Simulation summary

Mo4NbTi [No. 10], at p = 1.5 GPa by r2SCAN → lattice constant a 2.794 Å, lattice constant b 4.445 Å, lattice constant c 7.691 Å, density 9.119 g/cm³, mean distance to the nearest neighbour 2.702 Å, shortest distance from Ti to its first shell of neighbours 2.717 Å